First-principles data

HfSnO₄ (space group Pmma) by r2SCAN → ΔHf -2.58 eV per atom
mixed-valence perovskite CsAuI₃ by PBE+D3(BJ) (remark: doubtful: it includes the strain energy of another functional's geometry) → ΔHf -0.96 eV per atom
In₃AlP₃Sb (space group Aem2) by BLYP+D3(BJ) → ΔHf -0.28 eV per atom
ordered PtS₀.₄Se₁.₆ (space group P3̄m1) by SCAN (remark: doubtful: it includes the strain energy of another functional's geometry) → ΔHf -0.47 eV per atom
WRuO₄ (space group Cmmm) by RPBE (remark: doubtful: it includes the strain energy of another functional's geometry) → ΔHf -1.35 eV per atom
Na₂TaNbO₆ (space group R3) by SevenNet-l3i5+D3(BJ) (machine-learned potential) → ΔHf -2.58 eV per atom
vanadium disulfide (VS₂) (space group P3̄m1) by r²SCAN+rVV10 → ΔHf -1.09 eV per atom
ordered SnSe₀.₂₅S₁.₇₅ (space group P3m1) by optB86b-vdW (remark: doubtful: it includes the strain energy of another functional's geometry) → ΔHf -0.52 eV per atom
Zr2TiN3 (space group Immm) by LDA (remark: doubtful: it includes the strain energy of another functional's geometry) → ΔHf -2.13 eV per atom
In6AlGaN8 (space group Cm) by PBEsol → ΔHf -0.03 eV per atom
ordered In₀.₅Ga₀.₅Se (space group Cm) by PBE+D3(BJ) → ΔHf -0.51 eV per atom
Ti₂CN (space group P4/mmm) by PET-MAD-S 1.6 (machine-learned potential) → ΔHf -1.55 eV per atom
AlGa2As2Sb (space group P1) by PBE → ΔHf -0.30 eV per atom
AlIn₂Ga₃As₆ (space group P31m) by PBE+D3(BJ) → ΔHf -0.26 eV per atom
ordered CdS₀.₅Se₀.₅ (space group P4/mmm) by PET-MAD-S 1.6 (machine-learned potential) → ΔHf -0.69 eV per atom
TaW2Mo2 (space group I4/mmm) by SevenNet-0 (machine-learned potential) → ΔHf -0.13 eV per atom
ordered Mg₀.₅Zn₀.₅O (space group C2/m) by AM05 (remark: doubtful: it includes the strain energy of another functional's geometry) → ΔHf -2.09 eV per atom
Tl₃AsSeS₂ (space group Cm) by PBE → ΔHf -0.30 eV per atom
SnSi₂GeO₈ (space group P1̄) by r2SCAN → ΔHf -2.32 eV per atom
cubic germanium telluride by r2SCAN (remark: doubtful: it includes the strain energy of another functional's geometry) → ΔHf 0.00 eV per atom [lab value: GeTe (R3m): formation enthalpy -7.8 kcal/mol (298 K)]
AlHfZrNbO₈ (space group I4̄) by SevenNet-l3i5 (machine-learned potential) → ΔHf -3.05 eV per atom
Au₂Ni₃Sn₂ (space group C2/m) by PBEsol (remark: doubtful: it includes the strain energy of another functional's geometry) → ΔHf -0.03 eV per atom
ordered Ge₀.₇₅Si₀.₂₅ (space group C2/m) by r2SCAN → ΔHf 0.01 eV per atom
InGaAlN₃ (space group Cm) by PET-MAD-S 1.6 (machine-learned potential) → ΔHf -0.75 eV per atom